Computed values

[r2SCAN+SOC] PbSi7(11-20) surface [R3m, no. 160], 9.9 Å film: average DOS within approximately ±0.2 eV of the Fermi level = 0.245 states/eV per atom
[PBE] CIn2O(11-20) surface [P3m1, no. 156], 5.6 Å film: average DOS within approximately ±0.2 eV of the Fermi level = 0.352 states/eV per atom
[PBEsol] NbSi4W(010) surface [P2_1/m, no. 11], 9.1 Å film: average DOS within approximately ±0.2 eV of the Fermi level = 0.561 states/eV per atom
[revPBE] MoNW(110) surface [Imma, no. 74], 7.4 Å film: average DOS within approximately ±0.2 eV of the Fermi level = 0.587 states/eV per atom
[r2SCAN] Fe2P-type GePt2(10-10) surface [P-62m, no. 189], 17.7 Å film: average DOS within approximately ±0.2 eV of the Fermi level = 0.257 states/eV per atom
[PBEsol] S2SnTa(11-20) surface [P6_3/mmc, no. 194], 4.9 Å film: average DOS within approximately ±0.2 eV of the Fermi level = 0.418 states/eV per atom
[PBE+D3(BJ)] Ni2SeTe [R3m, no. 160]: average DOS within approximately ±0.2 eV of the Fermi level = 0.703 states/eV per atom, Fermi velocity averaged over the Fermi surface = 4.611 10⁵ m/s
[LDA] WMoN2 [Pnnm], (100) surface, 4.9 Å film: average DOS within approximately ±0.2 eV of the Fermi level = 0.451 states/eV per atom